Compound; Symmetry; System; lab value; Functional; Remark; Result
akimotoite (magnesium metasilicate); -; -; MgSiO3 (enstatite, Pbca): band gap 8.8 eV (300 K, normal-incidence specular reflectance); HSE06; -; calculated electronic band gap 8.14 eV
GeSbSe4; Imm2; -; -; r2SCAN+rVV10; -; cell volume per atom 28.4 A^3/atom
Ca3LaGaSb4; Cmc21; -; -; r2SCAN; -; "calculated density 4.81 g cm⁻³; energy relative to competing phases 72 meV/atom; cohesive energy 3.62 eV/atom; Fermi-level density of states 0.23 per eV per atom"
MnVTiZrGe2; Pmc21; double counting: fixed, bands: pbesol, kelvin: 600; -; PBEsol+DMFT at 600 K with a fixed double counting, paramagnetic; -; "E_g (DMFT, paramagnetic) 0.0 eV; DMFT quasiparticle mass enhancement m*/m_b 2.49; linear specific-heat coefficient γ (DMFT, per f.u.) 32.3 mJ/(mol K²); long-time local moment from DMFT 1.65 μ_B; DMFT local moment μ_loc (instantaneous) 2.57 μ_B"
B1 manganous oxide; -; -; formation enthalpy -92 kcal/mol, or -1.99 eV/atom (manganosite, 298 K); HSE06; -; ΔE_f -1.89 eV/atom
Hf7SiO16; P1; -; -; GW (G₀W₀@r2SCAN); -; calculated electronic band gap 6.66 eV
Pr2NiO4; P42/ncm; (100) surface; -; r2SCAN+U; -; surface energy σ 1.19 J m-2
WNa4Se4S; P-1; -; -; r2SCAN; -; cell volume per atom 28.6 A^3/atom
ScAsO4; I41/a; (001) surface; -; r2SCAN; -; valence band maximum below the vacuum level 8.12 eV
CoPtGa2O6; Ibca; -; -; r2SCAN+U; -; "max. atomic moment 2.56 μ_B; saturation magnetisation μ_0M_s 0.00 T; energetic preference for ferromagnetism over the lowest-lying alternative ordering -2 meV per magnetic atom"
WZnSiN4; P4122; -; -; r2SCAN; -; cell volume per atom 10.2 A^3/atom
VTi4N4; I4/m; compare: mixture; -; LDA; -; "V_0 (LDA) 9.75 A^3/atom; E_form calculated within the LDA -1.916 eV/atom; maximum local magnetic moment (LDA) 0.00 μ_B"
NiMn2Si3; P212121; -; -; r2SCAN; -; cell volume per atom 11.4 A^3/atom
(22-1)-oriented Th2LaSb3Te surface; Cc; -; -; r2SCAN+rVV10; -; surface energy σ 1.02 J m-2
IrNdPbLiO6; P21; -; -; r2SCANh; 4f moments left out; magnetic moment 0.00 μB per atom
Ti4InN3; R-3m; -; -; r2SCAN; -; cell volume per atom 11.8 A^3/atom
BeCaO2; I-42d; -; -; HSE06; -; calculated electronic band gap 6.74 eV
Co3CuO4; C2/m; -; -; r2SCAN+U; -; "max. atomic moment 2.47 μ_B; saturation magnetisation μ_0M_s 0.00 T; energetic preference for ferromagnetism over the lowest-lying alternative ordering -56 meV per magnetic atom"
AgMg2P2O8; P-1; -; -; r2SCAN; the magnetic order is undecided; "max. atomic moment 0.48 μ_B; saturation magnetisation μ_0M_s 0.00 T; energetic preference for ferromagnetism over the lowest-lying alternative ordering -1 meV per magnetic atom"
MnTiTe2; Pbcn; -; -; HSE06+D3; -; calculated density 6.46 g cm⁻³
Mo5Ni3N8; P63/mmc; -; -; r2SCAN; -; magnetic moment 0.00 μB per atom
GaFe2; P63/mmc; -; -; r2SCAN; the magnetic order is undecided; magnetic moment 1.73 μB per atom
copper(II) aluminate (CuAl2O4); P42/mcm; -; -; r2SCAN+U; not an altermagnet, but too close in energy to one to be ranked; "spin polarisation of the current along its most favourable direction 0.00 %; maximum altermagnetic spin splitting 0.00 eV; avg. altermagnetic splitting ΔE_avg 0.000 eV"
(110)-oriented SbO5As surface; C2/c; -; -; r2SCAN; -; surface energy σ 0.90 J m-2